First-principles data

When the (110) surface of NbWMo3 in I4mm (4.5 Å film) is calculated with r2SCAN, the work function Φ is 4.44 eV.
We ran HSE12 on W substituting for Al in A15 Nb3Al in Pm-3n (1 in 8) and found that its density of states N(E) averaged over approximately E_F ± 0.4 eV is 0.810 states/eV per atom.
We ran TASK on the Sn_W defect (site 1 of 2) in monoclinic tungstic oxide in P2₁/c (1/8 substitution) (remark: doubtful: the k-mesh, or the interpolation on it, may be too coarse) and found that its total spin magnetic moment of the cell is 2 Bohr magnetons and its maximum local spin moment is 0.212 Bohr magnetons.
We ran PBEsol on the strontium platinum indium antimonide SrPt₂InSb in P2₁/m and found that its density of states N(E) averaged over approximately E_F ± 0.2 eV is 0.514 states/eV per atom, its Voigt–Reuss–Hill shear modulus is 20.00 GPa, its E_VRH is 56.17 GPa, its isotropic Poisson ratio (VRH) is 0.404, its longitudinal wave velocity of the polycrystalline aggregate is 3.454 km/s and its polycrystalline shear wave velocity is 1.384 km/s.